Compound & Case & Functional & Remark & Energy of the transition state relative to the gas-phase reactant [eV] \\
\hline
the reaction H2* → 2 H* on Mo(110) precovered with 3.6 PF3 per nm² & 1.12 nm² cell & optB88-vdW//rev-vdW-DF2 & the same calculation in rev-vdW-DF2 missed its lab check on clean surfaces' barriers; any barrier to entering the layer is left out & -0.28 \\
elementary step Ru(CH$_2$CHCHCH$_2$)(CO)$_3$* → Ru(CH$_2$CHCHCH$_2$)(CO)$_2$* + CO* on Ru(0001) at an O precoverage of 10.1 nm⁻² & 1.59 nm² cell & rev-vdW-DF2 & this method missed its lab check on clean surfaces' barriers; the barrier may be too high, as the path starts above the reactants' lowest state; the saddle has no imaginary mode on a rigid slab & -1.10 \\